Calculated properties

[r2SCAN] tetragonal SrNiAuP (P4/nmm, no. 129): atomic volume = 20.0 Å3/atom
[r2SCAN] tetragonal ScZr2Rh (I4/mmm, no. 139): atomic volume = 20.2 Å3/atom
[r2SCAN] orthorhombic CuCrTiS4 (Ima2, no. 46): atomic volume = 17.5 Å3/atom
[r2SCAN] orthorhombic SrCu4Ge2 (Cmmm, no. 65): atomic volume = 16.6 Å3/atom
[r2SCAN] HfTi6Mn2 (C2/m): atomic volume = 16.0 Å3/atom
[r2SCAN+U+rVV10] triclinic AgCu2Cl6 (P-1, no. 2): atomic volume = 22.2 Å3/atom
[r2SCAN+rVV10] orthorhombic Ba2LaAlTe5 (Cmc21, no. 36): atomic volume = 36.8 Å3/atom
[r2SCAN] tetragonal HfZrNb2Sn2 (I4mm, no. 107): atomic volume = 21.1 Å3/atom
[r2SCAN] tetragonal Hf2InSb3 (P-4m2, no. 115): atomic volume = 23.6 Å3/atom
[r2SCAN] monoclinic YZrNi2 (P21/m, no. 11): atomic volume = 18.2 Å3/atom
[r2SCAN] hexagonal LaRhS (P-6m2, no. 187): atomic volume = 19.9 Å3/atom
[r2SCAN+rVV10] triclinic C8H24AsGaSi2 (P-1, no. 2): atomic volume = 9.8 Å3/atom
[r2SCAN+U] monoclinic SrCoPaO5 (C2/c, no. 15): atomic volume = 15.6 Å3/atom
[r2SCAN] monoclinic CsRbZrO3 (C2/c, no. 15): atomic volume = 21.5 Å3/atom
[r2SCAN+rVV10] monoclinic TiSn6F16 (C2/c, no. 15): atomic volume = 16.0 Å3/atom
[r2SCAN+rVV10] Ba3Pt2Sb3 (Cmcm): atomic volume = 30.0 Å3/atom
[r2SCAN] monoclinic Y3Mg7 (C2/m, no. 12): atomic volume = 25.6 Å3/atom
[r2SCAN+rVV10] orthorhombic CsYCoS3 (Cmcm, no. 63): atomic volume = 26.3 Å3/atom
[r2SCAN] tetragonal Ir2MnAl (P4/mmm, no. 123): atomic volume = 13.6 Å3/atom
[r2SCAN] Zr4MoAl3 (P4/mmm): atomic volume = 19.1 Å3/atom
[r2SCAN] tetragonal HfRuPdGa (I-4m2, no. 119): atomic volume = 15.6 Å3/atom
[r2SCAN+U] Ba2NiPdO5 (Cmc21): atomic volume = 15.1 Å3/atom
[r2SCAN] tetragonal GdRh4B4 (P42/nmc, no. 137): atomic volume = 11.7 Å3/atom
[r2SCAN] cubic Fr2RbAgF6 (Fm-3m, no. 225): atomic volume = 21.3 Å3/atom